r²SCAN-D4//PBE0-D3(BJ) gives the gas-phase reaction MoCl6 + NH3 → MoCl5(NH2) + HCl (remark: not checked against measurements) an enthalpy change of the reaction at 298 K of 9.9 kJ mol⁻¹.
HSE06 on r²SCAN geometries predicts that an O atom (bonded to 2 Ga and 1 Zn; 3.69 Å from the defect) at an O vacancy (charge 0; the missing O was bonded to 2 Ga and 1 Zn; nearest metals Ga at 1.5 Å, Ga at 1.6 Å, Zn at 2.1 Å, Zn at 3.4 Å and Ga at 3.5 Å) in amorphous In-Ga-Zn oxide (In:Ga:Zn = 1:2:1) (remark: such values missed their lab check; a learned potential made the glass) has a C_Q(¹⁷O) of 6.29 MHz.
B2GP-PLYP-D3(BJ)//ωB97X-D3(BJ) predicts that the gas-phase dissociative electron attachment e⁻ + Sn(iPr)(NMe2)2 → Sn(NMe2)2 + iPr⁻ (remark: not checked against measurements) has a minimum energy thermochemically required for the reaction at 0 K of 0.93 eV.
PBEsol on HSE06 geometries gives a vacancy–Si defect pair (V$_{\mathrm{Ga}}$–Si$_{\mathrm{Ga}}$) in indium gallium zinc oxide (P2/m, monoclinic) (Ga/Zn row ordering, -1 charge state, spin-1/2, near-C1 symmetry) (remark: this charge is never the stable one) a N↑ − N↓ summed over all Ga atoms of -0.01 electrons, a N↑ − N↓ summed over all In atoms of 0.00 electrons, a N↑ − N↓ summed over all O atoms of 0.92 electrons, a N↑ − N↓ summed over all Si atoms of 0.00 electrons and a N↑ − N↓ summed over all Zn atoms of 0.09 electrons.